Calculated properties

crystal & space group & case & functional & remark & result \\
\hline
diamond cubic Si & Fd-3m & Se on Si's site next to interstitial H, charge 0, C3v symmetry, local vibrational mode: the 2nd highest of 2, a bend or wag of H across its bond to Si, 2-fold degenerate & RPBE at r²SCAN's lattice & - & vibrational wavenumber in the harmonic approximation using a cell with 64 sites and a single k point 788 cm⁻¹ \\
hydroxylated (101) face of α-cristobalite SiO2 with 4.9 OH nm⁻² present as single silanols & - & band of the Si-O stretch of OH bonded to Si (mixed with the motion of the slab's own bonds; 2 modes per cell) at the reacting site before the step Hf-O-H* + SiCl4 → Hf-O-SiCl3* + HCl (earlier: HfCl4 binds at O-H and loses Cl as HCl, then H2O replaces the grafted group's Cl with OH, releasing HCl (three times)), 1.6 nm² cell & r²SCAN+rVV10 & such values missed their lab check in r2SCAN+rVV10 & mean harmonic wavenumber weighted by IR intensity 949 cm⁻¹; harmonic band position after H → D exchange 956 cm⁻¹ \\